Simulation summary

Formula & System & Method & Remark & Result \\
\hline
2×1 reconstruction of Si(100) with one NH$_2$ and one H coadsorbed on each dimer and NH$_2$ at the same end of every dimer in a row & tricarbonyl(trimethylenemethane)ruthenium adsorbed, 1.18 nm² supercell & r2SCAN+rVV10 & - & d$_{min}$(O_molecule–H_surface) 2.29 angstrom \\
clean TiN(100) surface & MoO2Cl2 adsorbed on a full inhibitor layer of iodoethane (bound by EtI → C2H5* + I*; 1.7 per nm²), 1.78 nm² supercell & r2SCAN+rVV10 & not checked against measurements & molecular adsorption energy (negative if bound) -3.67 eV \\
bare W(110) & reaction Zr(NMe2)4 → C8H23N4Zr* + H* (by C-H scission; Zr(NMe2)4 = tetrakis(dimethylamido)zirconium) at a full inhibitor layer of aniline (bound by aniline → C6H6N* + ½ H2; 2.7 per nm²), less one molecule per cell,, 1.48 nm² cell, gas at 10 Pa & transition-state theory on r2SCAN+rVV10 & not checked against measurements; assumes that the H is carried off; its electronic state is in doubt; with estimated vibrations & log10 of the net rate per site in s⁻¹ at 150 °C, for this reaction in the absence of competing ones -0.9; log10 of the net rate per site in s⁻¹ at 250 °C, for this reaction in the absence of competing ones -2.1; log10 of the net rate per site in s⁻¹ at 350 °C, for this reaction in the absence of competing ones -2.9 \\
a-SiO$_2$ with an OH site density of 4.1 sites/nm² & reaction O-H* + Ir(acac)3 → O-Ir(acac)2* + Hacac (Ir(acac)3 = tris(acetylacetonato)iridium) at a full inhibitor layer of (dimethylamino)trimethylsilane (bound by SiMe3(NMe2) + H* → SiC3H9* + C2H7N; 2.8 per nm²), less one molecule per cell,, 1.45 nm² supercell & optB88-vdW//r2SCAN+rVV10 & not checked against measurements; from a constrained structure, not a true saddle; one patch of a glass that a learned potential made; the slab has a lower form; the top may be a constrained point on the way into the layer & E$_{TS}$ relative to the separated reactants 0.24 eV \\
bare Ru(0001) & reaction C8H18O3P* + H2O → OctPO3H2 + OH* at a full inhibitor layer of octylphosphonic acid (bound by OctPO3H2 → PC8H18O3* + ½ H2; 5.7 per nm²), 1.57 nm² cell, gas at 10 Pa & transition-state theory on r2SCAN+rVV10 & this method missed its lab check on layers' densities and losses; a higher saddle may lie on the way; includes a rearrangement of the surface; other bonds change too & log10 of the net rate per site in s⁻¹ at 150 °C, for this reaction in the absence of competing ones -30.6; log10 of the net rate per site in s⁻¹ at 250 °C, for this reaction in the absence of competing ones -24.7; log10 of the net rate per site in s⁻¹ at 350 °C, for this reaction in the absence of competing ones -20.7; log10 of the net rate per site in s⁻¹ at 450 °C, for this reaction in the absence of competing ones -17.8 \\
AlN(0001) with 0.75 ML NH$_2$ and 0.25 ML NH$_3$ on the surface Al atoms, after the reaction N-H* + MoOF$_4$ → N-MoOF$_3$* + HF & reaction MoOF3* + H2 → MoHOF2* + HF, 1.00 nm² supercell & HSE06-D3(BJ)//r2SCAN+rVV10 & not checked against measurements; the polar slab has an unscreened field; the precursor's own reaction is doubtful; the reference surface relaxed to a lower form & E$_{TS}$ − E$_{IS}$, with the adsorbed state as initial state (IS) 1.35 eV; E$_{TS}$ relative to the separated reactants 1.28 eV; reaction energy before product desorption, relative to the separated reactants 0.89 eV; ΔE$_r$ for non-interacting reactants going to non-interacting products 1.34 eV; desorption energy E$_{des}$ of the gas-phase product 0.44 eV \\
a-HfO$_2$ with an OH site density of 6.7 sites/nm² & reaction [C4H9S]* + InMe3 → Me* + [C4H9S]InMe2 (InMe3 = trimethylindium) at a full inhibitor layer of butanethiol (bound by BuSH + OH* → C4H9S* + H2O; 3.3 per nm²), 10 Pa gas pressure, 1.19 nm² cell & transition-state theory on r2SCAN+rVV10 & not checked against measurements; from a constrained structure, not a true saddle; one patch of a glass that a learned potential made; the products lie above the transition state; with estimated vibrations & log10 of the frequency factor for reaction of the adsorbed molecule in s⁻¹ at 250 °C 13.2; log10(k/s⁻¹) from the adsorbed state at 250 °C 4.8 \\
clean copper (111) surface & reaction HfCl4 → HfCl3* + Cl* at a full inhibitor layer of hexafluoroacetylacetone (enol) (bound by Hhfac → C5HO2F6* + ½ H2; 2.7 per nm²), 10 Pa gas pressure, 1.48 nm² cell & transition-state theory on rev-vdW-DF2//r2SCAN+rVV10 & not checked against measurements; from a constrained structure, not a true saddle; the inhibitors move aside, over an unknown barrier; the top may be a constrained point on the way into the layer; with estimated vibrations & log10(k/s⁻¹) from the adsorbed state at 250 °C 3.4 \\
a-Al$_2$O$_3$ with an OH site density of 7.2 sites/nm² & reaction O-H* + ZnEt2 → O-ZnEt* + C2H6 (ZnEt2 = diethylzinc) at a full inhibitor layer of aniline (bound by aniline + OH* → C6H6N* + H2O; 4.5 per nm²), less one molecule per cell,, 10 Pa gas pressure, 1.11 nm² cell & transition-state theory on rev-vdW-DF2//r2SCAN+rVV10 & not checked against measurements; one patch of a glass that a learned potential made; the slab has a lower form; with estimated vibrations & log10 of the rate constant of the reverse reaction in s⁻¹ at 250 °C -3.4; decadic logarithm of the reaction probability per incident molecule at 250 °C -11.3 \\
clean molybdenum (110) surface & reaction Mo(cht)(CO)3 → Mo(cht)(CO)2* + CO* (Mo(cht)(CO)3 = tricarbonyl(cycloheptatriene)molybdenum) at a full inhibitor layer of acetic acid (bound by AcOH → C2H3O* + O* + ½ H2; 3.9 per nm²), 1.54 nm² supercell & rev-vdW-DF2//r2SCAN+rVV10 & not checked against measurements; a spectator ligand has slipped on or left its metal; from a constrained structure, not a true saddle; the top may be a constrained point on the way into the layer & E$_{TS}$ relative to the separated reactants 0.62 eV; E$_{TS}$ − E$_{IS}$, with the adsorbed state as initial state (IS) 1.29 eV; change in transition-state energy due to the inhibitor (inhibited − uninhibited, most favorable site on each) 5.56 eV \\
Si0.5Ge0.5(100)-(2×1), with one H on each dimer atom & reaction Si-H* + Ru(dmbd)(CO)3 → Si-Ru(CO)3(dmbd·H)* (Ru(dmbd)(CO)3 = tricarbonyl(2,3-dimethylbutadiene)ruthenium), 1.22 nm² cell, gas at 10 Pa & transition-state theory on rev-vdW-DF2//r2SCAN+rVV10 & this method missed its lab check on sticking probabilities; one random arrangement of the alloy; the saddle may be that of another motion; with estimated vibrations & log10(k/s⁻¹) from the adsorbed state at 250 °C -0.6 \\